Crystal; Symmetry; Method; Electric field gradient (EFG) Vzz at molybdenum nuclei [×10²¹ V/m²]; Electric field gradient asymmetry η at the molybdenum nucleus; Magnitude of the Mo quadrupole coupling constant [MHz]; max. NQR freq. (Mo) [MHz]; Electric field gradient (EFG) Vzz at selenium nuclei [×10²¹ V/m²]; Electric field gradient asymmetry η at the selenium nucleus
MnMoO3(SeO3)·H2O; #2; r²SCAN+U; 8.02; 0.32; 4.27; 1.26; -37.2; 0.49